Calculated properties

| Compound | Space group | System | Functional | Remark | Result |
|---|---|---|---|---|---|
| Cu4In4SeS7 | Imm2 | - | B3LYP | - | median energy of optical transitions 6.221 eV |
| MoO$_4$Zn | C2/c | - | PBEsol | - | electron effective mass m* 1.67 m₀ |
| C$_4$Si$_3$Ti | Amm2 | neutral Si vacancy defect (site 1 of 2), 64-atom supercell | MGGAC | doubtful | net spin magnetisation per cell 0.202 Bohr magnetons; maximum site-projected spin moment 0.031 Bohr magnetons |
| TiNbCo8Cu2 | Cm | - | SOGGA11 | - | D(E) averaged from about 0.4 eV below to about 0.4 eV above E$_F$ 1.494 states/eV per atom; near-E$_F$ spin polarization -34.55 %; maximum site-projected spin moment 1.211 Bohr magnetons |
| AuGeLaSr | F$\bar{4}$3m | - | PBEsol | - | D(E) averaged from about 0.2 eV below to about 0.2 eV above E$_F$ 0.171 states/eV per atom; Fermi velocity averaged over the Fermi surface 3.742 10⁵ m/s; VRH shear modulus G 28.56 GPa; isotropic Young's modulus in the Voigt–Reuss–Hill (VRH) scheme 73.77 GPa; elastic stiffness constant C$_{11}$ 99.24 GPa; elastic stiffness constant C$_{12}$ 38.78 GPa |
| KLiPdCl6 | P312 | - | PET-OMat-S (machine-learned potential) | - | E$_f$ -1.26 eV/atom |
| S$_3$Se$_5$Sn$_2$V$_2$ | Cm | nanosheet, layer number N = 1 | HSE12s | - | calculated band gap E$_g$ 0.00 eV |
| SZr$_3$ | Cmcm | - | PET-MAD-S 1.6 (machine-learned potential) | without LO-TO splitting | highest optical phonon frequency at Γ 290 cm⁻¹ |
| CaPt$_5$Y$_4$ | - | (101)-cut slab, ~10 Å thick ({510} of the parent cubic lattice) | HSE06 | - | calculated band gap E$_g$ 0.00 eV |
| Ag$_2$In$_3$La$_3$Rh | P31m | Sn incorporated on the In sublattice, site fraction 1/9 | r2SCAN | - | substitution energy -0.38 eV |
| Ta3B2 | P4/mbm | Na substituting for Ta (12-fold site), 1 in 18 | PET-OMat-S (machine-learned potential) | - | substitution energy 3.66 eV |
| CdCsCuSSe | C2/m | - | PBEsol | - | elastic Debye temperature θ$_D$ 134.8 K |
| CrTe$_4$Ti$_2$ (110) | C2/m | slab thickness = 10.8 Å | TASK | - | calculated band gap E$_g$ 0.00 eV |
| InAl2N2P | Cm | neutral N vacancy (site 3 of 4), 36-atom cell | HSE06 | - | calculated largest E$_g$ near the Fermi energy 1.082 eV; calculated ε(lowest unoccupied) − ε(highest occupied) 0.000 eV |
| Y2Sc3GaN6 | C2/m | neutral O interstitial, 36-atom cell | PBEsol | doubtful: it relaxed to a cell whose proportions differ from the given one's by over 8% | calculated largest E$_g$ near the Fermi energy 0.739 eV; calculated ε(lowest unoccupied) − ε(highest occupied) 0.739 eV |
| Ir$_5$ScTi$_4$ (101) | P4/mmm | slab thickness = 8.7 Å | HSE06 | - | calculated band gap E$_g$ 0.00 eV |